Computed values

1. HgSn2Ge4SiAs2 [No. 119]: r2SCAN V/N 25.9 Å3/atom
2. CdGa4ON4 [R3m], no spin: r2SCAN ρ 6.48 g/cm³, E_coh 4.13 eV per atom
3. BaSnO2 [No. 14]: r2SCAN ρ 6.04 g/cm³, energy relative to competing phases 89 meV/atom, E_coh 4.94 eV per atom
4. ScNi2B2C [No. 139], spin-orbit: if heavy: r2SCAN logarithmic moment ω_log of the Eliashberg spectral function at the r2SCAN level, after any spin-orbit correction 22.3 meV, London magnetic penetration depth of the defect-free crystal (r2SCAN plus any SOC correction) 65 nm, ξ0 (clean limit, r2SCAN + any SOC correction) 8 nm, r2SCAN Fermi-surface spread of the superconducting gap Δk, including any spin-orbit correction 66 %, λ × mean-squared phonon energy from r2SCAN (SOC correction included, if any) 1602 meV², clean-limit depairing current density 287 MA/cm²